Q: What does HSE06 on r²SCAN geometries give for an O atom (bonded to 3 In and 1 Ga; 3.12 Å from the defect) at an O vacancy (charge +2; the missing O was bonded to 1 In, 1 Ga and 1 Zn; nearest metals In at 2.5 Å, Zn at 2.7 Å, Ga at 2.8 Å, Zn at 3.0 Å and In at 3.1 Å) in low-density amorphous structure of InGaZnO4 at 5.24 grams per cubic centimetre (remark: such values missed their lab check; a learned potential made the glass)?
A: The ¹⁷O quadrupolar coupling constant C_Q is -4.42 MHz.

Task: estimate the r²SCAN+rVV10 result for a gain peak (mostly the O-H stretch of OH bonded to Si; the higher in wavenumber of 2 such) in the infrared difference spectrum (after less before, reacting groups only, field normal to the surface, 20 cm-1 line width) of the step O-H* + SiH2I2 → O-SiH2I* + HI on α-cristobalite SiO2(101) with a single-silanol density of 4.9 nm⁻² (1.6 nm² cell) (remark: not checked against measurements; the product may have lower forms).
Answer: infrared intensity per cell of a single line as high as the gain peak 37 km/mol

Q: What does optB88-vdW//rev-vdW-DF2 give for NbF5(ads) → NbF4(ads) + F(ads) on Si-terminated NbSi2(10-12) (remark: this method puts whole depositions too far uphill)?
A: The reaction energy E_rxn, non-interacting separate adsorbates is -0.71 eV.

Task: estimate the rev-vdW-DF2//r²SCAN+rVV10 result for the reaction Zr(NH3)* + NH3(g) → Zr(NH3)2* at a top Zr atom (originally bonded to already come out onto the surface, 6.4 Å from its site, and has 6 F) on F-terminated m-ZrO2(-111) (18.0 F nm⁻²) (in a rebuilt form of the surface, 1.33 nm² cell) (remark: not checked against measurements; includes a rearrangement of the surface; the surface has many rebuilt forms, and lower ones may exist; the surface is metastable, as it has a lower form).
Answer: ΔE_uptake of the ligand -1.48 eV

Task: estimate the harmonic transition-state theory on rev-vdW-DF2 result for the reaction AlH2(Cp)* → AlH(Cp)* + H* on Al-terminated RuAl(100) (remark: this method missed its lab check on barriers; the saddle has no imaginary mode on a rigid slab).
Answer: 200 °C forward rate constant, log10(k/s⁻¹) 3.0, 300 °C forward rate constant, log10(k/s⁻¹) 4.8, 400 °C forward rate constant, log10(k/s⁻¹) 6.1, log10 kb (s⁻¹ per site, unit coverages) at 300 °C 11.0 and log10 of the probability of reaction per surface impingement from the gas at 300 °C 0.0

Q: What does r²SCAN+rVV10 give for monoclinic (P21/c) Hf0.5Zr0.5O2 (clamped to the polar phase's (101) plane at +3% biaxial strain, in its own lowest orientation, one quasi-random Hf16Zr16O64 cell)?
A: The average Bader charge per Hf atom is 2.72 e, the average Bader charge per Zr atom is 2.68 e and the average Bader charge per O atom is -1.35 e.

Q: What does transition-state theory on r²SCAN+rVV10 give for the reaction C4H9S* → C4H9* + S* at a full inhibitor layer of butanethiol (bound by BuSH → C4H9S* + ½ H2; 5.9 per nm²) on pristine Mo(110) (1.54 nm² cell) (remark: this method missed its lab check on layers' densities and losses; a structure isn't fully relaxed)?
A: The Arrhenius Ea,fwd at 250 °C is 0.85 eV, the log10 of the forward pre-exponential factor (in s⁻¹) at 250 °C is 13.2, the log10 k_fwd (k_fwd in s⁻¹) at 250 °C is 5.0 and the log10 of the site-normalised forward rate (s⁻¹) at 250 °C, reverse step neglected is 5.0.

Q: What does LAK + Boltzmann transport with a constant relaxation time give for LiAg2Ge [#225] (r2SCAN structure) (remark: the same calculation in r2SCAN missed its lab check on Hall coefficients for a constant mean free path)?
A: The 295 K ordinary Hall coeff. (low field, − for electrons, + for holes) is 2.03 ×10⁻¹⁰ m³/C.

Q: What does PBEsol on HSE06 geometries give for Ru substituting for Hf (Ru_Hf) in baddeleyite-type hafnium dioxide (charge +2, spin 1, about C1 symmetry, nucleus: Hf with 7 O at 2.03 to 2.23 Å, 3.43 Å from the atom with the most spin)?
A: The Voronoi spin population of the atom is 0.004 electrons.

Q: What does HSE06 give for substitutional N at the O site in a-InGaZnO with In:Ga:Zn = 1:2:1 (at an O site originally bonded to Zn at 1.87 Å, Zn at 1.91 Å, In at 1.99 Å) (remark: a learned potential made the glass; not checked against measurements, and a related check on crystals missed; the RPA puts such levels lower in energy; one site in one model; includes a lasting rearrangement of the glass)?
A: The (+1/-1) transition level below the conduction band is 0.89 eV.

Q: What does DD-PBE0 on HSE06 geometries give for the vacancy–Mg complex (Vac_N–Mg_Ga) in gallium(III) nitride (GaN) (charge +1, spin 1/2, about Cs symmetry, nucleus: Ga with 4 N at 1.93 to 1.98 Å, 3.06 Å from the atom with the most spin, mean of 2 alike, the higher in isotropic coupling's size of 2 such) (remark: this charge is never the stable one; rough, as it's sensitive to the k-mesh; the isotropic part lacks core polarization)?
A: The isotropic hf interaction constant a of ⁶⁹Ga is 26.4 MHz and the ⁶⁹Ga anisotropic hyperfine parameter b (A∥ = a + 2b) is 1.72 MHz.

Task: estimate the DD-PBE0 on HSE06 geometries result for the Cu–Zn complex (Cu_i–Zn_Si) in elemental silicon (Si) (charge 0, spin 1/2, about Cs symmetry, nucleus: Si with 4 Si at 2.35 to 2.36 Å, 3.86 Å from the atom with the most spin, mean of 2 alike).
Answer: Voronoi spin population of the atom 0.023 electrons

Task: estimate the r²SCAN result for an isolated 0.43 nm thick (0001) slab of ruthenium metal (Ru) [#194] (2 atomic layers, 300 K, current along [1-100]) (remark: not checked against measurements).
Answer: width-normalised ballistic conductance for a chemical potential shift of -0.2 eV 9.66 G₀/nm, width-normalised ballistic conductance for a chemical potential shift of -0.1 eV 9.56 G₀/nm, width-normalised ballistic conductance for a chemical potential shift of +0.1 eV 9.09 G₀/nm and width-normalised ballistic conductance for a chemical potential shift of +0.2 eV 11.7 G₀/nm

Task: estimate the r²SCAN+rVV10 result for the 6-cation-layer free-standing (10-10) slab of hexagonal wurtzite ZnO (P63mc) (2×1 cell, with 3 HF taken up on each face per 34 Å² cell) (remark: not checked against measurements).
Answer: surface energy σ (mean of both faces, relative to the crystal and free HF at 0 K) -0.76 J/m2, energy relative to bulk wurtzite (P63mc) and isolated HF at 0 K -131.9 meV per cation and [E(slab + n HF) − E(bare slab) − n E(HF)]/n -1.431 eV

Task: estimate the LAK on r²SCAN geometries result for an O atom (bonded to 2 Ga and 1 Zn; 3.02 Å from the defect) at interstitial H (charge +1; as a hydroxyl; nearest metals Ga at 2.4 Å, Ga at 2.6 Å, Zn at 2.6 Å, Zn at 2.6 Å and Zn at 2.6 Å) in a-GaZnO (Ga:Zn = 1:1) (remark: such values missed their lab check; a learned potential made the glass; includes a lasting rearrangement of the glass).
Answer: ¹⁷O quadrupolar coupling constant C_Q 5.70 MHz

Q: What does PBEsol give for Co on the Si sublattice at the Σ5 (310)[001] symmetric tilt GB of CoSi2 with the fluorite structure (one antisite atom per 0.89 nm²) (remark: not checked against measurements; the antisite atom relaxes over 1 Å off that site)?
A: The minimum segregation energy over all sites, relative to a substitutional site in bulk CoSi2 (negative if bound) is -1.40 eV.

Task: estimate the r²SCAN-D4//ωB97X-D3(BJ) result for the electron-induced heterolytic cleavage TiF4(NH3) → TiF3(NH3)⁺ + F⁻ in the gas phase (remark: not checked against measurements).
Answer: thermochemical onset at 0 K 9.37 eV

Task: estimate the r²SCAN+SOC result for Laves phase Mg2Cu3Si (remark: not checked against measurements).
Answer: Fermi surface area (both spin channels included) 20.8 Å⁻², ⟨vF⟩ 8.80 ×10⁵ m/s and N(EF) 0.211 states/(eV atom)

Task: estimate the r²SCAN+rVV10 result for one Fe atom on free-standing nanoporous graphene with a pore made by removing one carbon hexagon, its 6 rim atoms replaced by O (remark: not checked against measurements; the atom falls into the opening, which then holds it; a hop in from further out wasn't calculated; leaving the opening costs more).
Answer: penetration barrier through the sheet from the landing site 0.00 eV

Q: What does HSE06 give for Na migration by the interstitial mechanism in CuAu-I ordered InGaAs2 [P-4m2] (an ordered alloy, path: the lowest for long-range travel within one plane, charge +1) (remark: a rival form or path lies close; not checked against measurements)?
A: The migration volume (positive if pressure raises the barrier) is 3.4 Å3, the biaxial strain sensitivity of the activation energy for migration, (001) plane, tension positive is -10 meV/%, the min. dE_m/dε over orientations (uniaxial stress ∥ [100], tetragonal cell, tensile ε > 0) is -33 meV/% and the maximum strain derivative of the migration barrier over orientations, for tensile strain under uniaxial stress along [100] of the tetragonal cell is 23 meV/%.

Q: What does r²SCAN give for trisilicon tetranitride (Si3N4) [#176] (β-Si3N4-type structure, in tension along [10-11], other stresses relaxed)?
A: The Cauchy stress at 15% tensile strain is 48.8 GPa, the Cauchy stress at 17.5% tensile strain is 55.2 GPa, the Cauchy stress at 20% tensile strain is 60.3 GPa, the Cauchy stress at 22.5% tensile strain is 63.9 GPa, the Cauchy stress at 24% tensile strain is 64.3 GPa and the Cauchy stress at 25% tensile strain is 64.1 GPa.

Q: What does RPBE give for a Ge dangling bond (backed by three Ge) near the interface of HfO2 on Ge(001) (0.7 Å into the Ge from interface 2, the lower (001) face of Ge against HfO2, total charge 0, reaction: Ge• + H2 → Ge-H + H) (remark: one path at one site in one model; the released atom ends up bonded, not free; an end point may not be fully relaxed; the path dips below its end; not checked against measurements)?
A: The ΔEFS vs. DB⁰ + H2(g) is 1.26 eV.